With LDA, we obtain for Ru$_2$TaNbO$_8$ [Immm, no. 71] (remark: doubtful: it includes the strain energy of another functional's geometry) an E$_f$ of -2.23 eV/atom.